First-principles data

Q: What does r2SCAN meta-GGA give for ZnMn2S3 (space group C2/c, No. 15) (remark: not the ground state; doubtful: it includes the strain energy of another functional's geometry)?
A: The energy relative to the ordered Immm structure is -8.917 meV/atom.

Task: estimate the MACE-MPA-0 (machine-learned potential) result for Sn3GeO8 (space group Pmm2, No. 25).
Answer: energy relative to the ordered Immm structure 6.039 meV/atom